Calculated properties

The reaction HCl(g) → HCl(surface, split or whole) on H-terminated Ge(110) (one H per top Ge atom) with 0.7 HCl per nm² adsorbed (1.36 nm² cell) was studied in rev-vdW-DF2//r²SCAN+rVV10 (remark: r2SCAN+rVV10 missed its lab check on metals; a rebuilt layer, which a real surface needn't reach), where its integral reaction energy at this coverage, averaged from zero coverage equals -0.15 eV.

Within r2SCAN meta-GGA, an In atom (bonded to 5 O at 2.09 to 2.24 Å) in amorphous In-Ga oxide (In:Ga = 1:2) (defect-free, quenched sample 5) (remark: such values missed their lab check, which had only other elements; a learned potential made the glass) is found to have a ¹¹⁵In NMR quadrupolar coupling parameter C_Q of 327 MHz and a quadrupolar asymmetry of 0.20.

Within r²SCAN on r²SCAN+rVV10 geometries, a B atom (in B2H6; bonded to 4 H) of reacted B2H6 (rearranged) on hydroxylated monoclinic HfO2(001) surface (7.6 bridging OH/nm²) (coverage 0.95 per nm²) (remark: other products may be lower) is found to have a B Bader charge (ground state) of 1.80 e, an atoms-in-molecules (AIM) charge on B with the core vacancy present and its charge counted of -0.01 e and a Bader electrons gained by the adsorbate upon core-hole creation (overestimates the charge transfer) of 0.18.

atomic H adsorbed on Ru(10-15) precovered with 17.7 Si per nm² (1.35 nm² cell) was studied in rev-vdW-DF2 (remark: the surface itself rearranges; the layer rearranges into a lower form than its reference; the layer is metastable), where its q_ads (Bader) equals -0.62 e, its Δφ on adsorption equals -0.02 eV and its harmonic ν_max of the adsorbate equals 2056 cm^-1.

Within optB88-vdW//rev-vdW-DF2, CH3 adsorbed on the N(CH3)2-precovered Al-terminated Al3Ti(110) surface (3.6 N(CH3)2/nm²) (1.4 nm² cell) (remark: the same calculation in rev-vdW-DF2 missed its lab check on clean surfaces) is found to have an adsorption energy E_ads (negative = bound) of -2.05 eV and an adsorption energy relative to that on the clean surface (positive = destabilized) of -0.10 eV.

Vacancy-mediated migration of scandium in Ni2Al3 in P-3m1 (starting from Sc on Ni's site and a vacancy of Ni, whose lowest pair has Sc moved to Al's site) was studied in PBEsol on r²SCAN geometries (remark: not checked against measurements; may not be converged with the cell's size; the host rearranges differently round the pair and the lone vacancy), where its solute–vacancy binding enthalpy at 0 K (positive when the pair is bound) equals 1.48 eV.

Within RPBE//rev-vdW-DF2, CH3O* on Ir(100) (1.19 nm² cell) is found to have a coverage-dependent average formation energy per adsorbate, θ = 8.4 nm⁻², relative to CH4, H2O and H2 in the gas phase of 1.91 eV and a coverage-dependent average formation energy per adsorbate, θ = 10.1 nm⁻², relative to CH4, H2O and H2 in the gas phase of 2.24 eV.

Within ωB97X-D3(BJ), the bimolecular oxidative-addition reaction between RhH(CO)3(g) and CH3CH2I(g) producing RhH(C2H5)I(CO)3(g) is found to have an entropy of activation at 298 K and 1 bar (singlet pathway, from separated reactants) of -173.0 J/(mol K) and a ZPE correction to the singlet barrier height measured from the isolated reactants of 1.6 kJ mol⁻¹.

Within harmonic transition-state theory on optB88-vdW//rev-vdW-DF2, the elementary step SiBrI3* → SiBrI2* + I* on the Si-terminated (210) surface of HfSi (cell with b < c < a) (remark: the same calculation in rev-vdW-DF2 missed its lab check on barriers; it probably has a faster way to split; a reactant or product has no intact minimum) is found to have a log10 of the reverse reaction rate per site in s⁻¹ at unit coverages and 300 °C of 10.5.

interstitial O near the a-Al2O3/a-SiO2 interface (5.5 Å into the amorphous Al2O3 from interface 2, bonded to 1 O at charge +2, bonded to 2 Al at charge -2, Fermi level at the VBM of amorphous Al2O3, against O2 molecules) was studied in r2SCAN meta-GGA (remark: one site in one model; the defect moves or rebonds away from this site; its depth differs with its charge; not checked against measurements), where its ΔHf (q = -1) equals 1.98 eV.

Within transition-state theory on HSE06-D3(BJ)//r²SCAN+rVV10, the ligand transfer F* + SiI(CH3)3 → I* + SiF(CH3)3, which hands I to a top Zn atom (originally bonded to 4 F and 1 O) on F-terminated wurtzite ZnO(10-10) with 11.9 F/nm² (1.34 nm² cell) (remark: r2SCAN+rVV10 missed its lab check on barriers; a higher saddle may lie on the way; the surface is metastable, as it has a lower form) is found to have a log10 of the surface reaction rate constant in s⁻¹ at 150 °C, from the adsorbed state of 8.4, a log10 of the surface reaction rate constant in s⁻¹ at 250 °C, from the adsorbed state of 9.3 and a log10 of the surface reaction rate constant in s⁻¹ at 350 °C, from the adsorbed state of 9.8.

Within rev-vdW-DF2, an ordered monolayer of the alkene C12H7F17 (C-H* + R-CH=CH2 → C-CH2CH2R*, R = 1H,1H,2H,2H-perfluorodecyl) on diamond(111) with each outermost C atom bearing one H (3.04 molecules per nm², 1 per cell) (remark: this kind of calculation missed its lab check; such tilts were far too large) is found to have an off-normal tilt of the molecular chains of 45 °.

a vacancy on the C site near the Al2O3-on-4H-SiC(0001) interface (4.0 Å into the 4H-SiC from interface 1, the Si face, (0001), of 4H-SiC against Al2O3, at a site bonded to 4 Si) was studied in TASK (remark: one site in one model; shallow levels aren't counted), where its favoured charge state with the Fermi energy at the 4H-SiC VBM equals 2 e and its equilibrium defect charge with EF aligned to the bottom of the conduction band of 4H-SiC equals -2 e.

Within HISS + one-dimensional multiphonon theory with HSE06 coupling, the H_i–N_As pair in zinc-blende GaAs in F-43m (net spin 0 μB at charge +1 and 1 μB at charge 0) (remark: such values missed their lab check badly, and real capture can be far faster) is found to have a hole capture cross-section σp at room temperature via direct multiphonon emission, defect charge q = 0 before capture of 1.8e-19 cm².

A Cl atom (bonded to 2 Al of the surface) of the adsorbed product of the step TiCl4 → TiCl3* + Cl* on clean AlN(10-10) (coverage 1.08 per nm²) was studied in PBEsol ΔSCF on r²SCAN+rVV10 geometries (remark: its lab check passed, but had no case like this; the product may have lower forms), where its Cl 2p3/2 binding energy (referenced to the vacuum level of the adsorbate-free surface, calibrated to one measured line) equals 203.63 eV.

Within HSE06 on r²SCAN+rVV10 geometries, ZB ZnS containing 50% magnesium (cation basis) (stress-free, one quasi-random Zn24Mg24S48 cell) (remark: not checked against measurements) is found to have a valence band offset relative to the wurtzite phase (anion-aligned) of -0.01 eV and a conduction band edge position relative to the wurtzite conduction band edge, aligned at the anions of -0.07 eV.